crystal & symmetry & method & formation energy from the elements [eV atom⁻¹] \\
\hline
LaAuSi & P63/mmc & DFT (PBE) & -0.86 \\
rhombohedral NiIn$_2$ & R$\bar{3}$m & DFT (r2SCAN) & -0.16 \\
orthorhombic LuNiGaGe$_2$ & Cmmm & DFT (r2SCAN) & -0.54 \\
tetragonal LuMg$_2$ & P4/nmm & DFT (r2SCAN) & -0.03 \\
tetragonal LaB$_4$ & P4/mbm & DFT (r2SCAN) & -0.62 \\
tetragonal Ca$_2$PdH$_4$ & I4/mmm & r²SCAN+rVV10 & -0.64 \\
RbNi3S3 & Fmmm & DFT (PBE) & -0.55 \\
Ag5Ga5Te6S4 & I-42d & r²SCAN+rVV10 & -0.40 \\
MgAu9 & P2/m & DFT (r2SCAN) & -0.12 \\
orthorhombic Nd$_2$NiIrC$_4$ & Pmm2 & DFT (r2SCAN) & -0.36 \\
monoclinic Th$_2$TlC$_2$Te$_2$ & C2/m & r²SCAN+rVV10 & -0.83 \\
ZrGa2Al & P4/mmm & DFT (r2SCAN) & -0.48 \\
tetragonal Zr$_3$Te & I$\bar{4}$ & DFT (r2SCAN) & -0.58 \\
PrP5 & P21/m & DFT (r2SCAN) & -0.66 \\
rhombohedral Ba$_{11}$Te$_9$F$_4$ & R$\bar{3}$m & r²SCAN+rVV10 & -2.59 \\
cubic Y$_3$Th$_5$Ru$_8$ & Pm$\bar{3}$m & r²SCAN+rVV10 & -0.38 \\
rhombohedral GaAlSe$_2$ & R3m & HSE06+D3 & -0.74 \\
hexagonal ThAuSn & P6$_3$mc & r²SCAN+rVV10 & -0.69 \\
monoclinic Tb$_2$W$_2$Ge$_2$C & C2/m & DFT (PBEsol) & -0.53 \\
ErSF & P4/nmm & DFT (r2SCAN) & -3.36 \\
CdBrCl & P21/c & r²SCAN+rVV10 & -1.24 \\
tetragonal Zr$_2$Ru$_2$PtGe$_2$ & P$\bar{4}$m2 & DFT (r2SCAN) & -0.72 \\
hexagonal InAs$_4$O$_6$I & P6/mmm & r²SCAN+rVV10 & -1.15 \\
Pb2MgWO6 & Fm-3m & DFT (r2SCAN) & -2.08 \\
orthorhombic NbO$_2$Br & Cmcm & r²SCAN+rVV10 & -2.37 \\
cubic LiMgPtIn & F$\bar{4}$3m & r²SCAN+rVV10 & -0.68 \\
trigonal PbMg$_2$I$_6$ & P$\bar{3}$1m & r²SCAN+rVV10 & -1.04 \\
tetragonal Na$_2$SrAgH$_5$ & I4/mcm & DFT (r2SCAN) & -0.33 \\
cubic Th$_3$ZrO$_8$ & Pm$\bar{3}$m & DFT (r2SCAN) & -3.99 \\
NdNi2Ge2 & I4/mmm & DFT (r2SCAN) & -0.72 \\
rhombohedral V$_6$Au$_4$Al$_2$C$_3$ & R$\bar{3}$m & DFT (r2SCAN) & -0.44 \\
monoclinic LiGe$_2$N$_3$ & Cc & DFT (r2SCAN) & -0.41 \\